| crystal | space group | system | method | calculated VBM–CBM gap [eV] |
|---|---|---|---|---|
| Ca₂BN₂F (001) surface | Pnma | 14.9 Å film | r2SCAN+D4 | 2.9 |
| BeSnSb₂ | - | (110) thin film, about 11 Å thick (on the ordered crystal's own axes), with As for the outermost Sb | HSE06 | 0.5 |